When indium monoselenide in I4/m is calculated with r²SCAN+rVV10, the shear modulus G is 11 GPa and the E-modulus is 27 GPa.